Compound & Symmetry & Functional & Remark & Formation energy per atom [eV/atom] \\
\hline
Cd2HgMgO4 & Cmmm, no. 65 & r²SCAN+D3(BJ) & doubtful: it includes the strain energy of another functional's geometry & -1.43 \\
CdMg3Te4 & P-43m, no. 215 & PET-MAD-S 1.6 (machine-learned potential) & - & -0.96 \\
Ca3La4Mg3 & P2/m, no. 10 & r2SCAN meta-GGA & doubtful & -0.03 \\
Au8ScTa & P4/m, no. 83 & WC & - & -0.34 \\
AuCu2In & I-4m2 & DFT (PBEsol) & - & -0.06 \\
HfRu2Sb2 & I4/mmm & HSE06 hybrid DFT & - & -0.09 \\
Co7Cu & Fm-3m & HSE06 hybrid DFT & - & -0.11 \\
GaNbPd6 & P4/mmm, no. 123 & HSE06 hybrid DFT & doubtful: it includes the strain energy of another functional's geometry & -0.63 \\
BaOSnSr2 & P4/mmm, no. 123 & LAK & - & -1.58 \\
AlCu2InSe3Te & P1, no. 1 & r2SCAN meta-GGA & - & -0.57 \\
CaGa2PdZn & I-4m2, no. 119 & r2SCAN meta-GGA & - & -0.56 \\
HfK2Se4Sn & P2/m, no. 10 & mBEEF & - & -1.17 \\